B-type Gd2O3, (001)-plane biaxial strain: -1.2% / CHGNet 0.3.0 (machine-learned potential) / energy relative to the unstrained cell: 3.003 meV/atom / mean in-plane stress, positive in tension: -2.718 GPa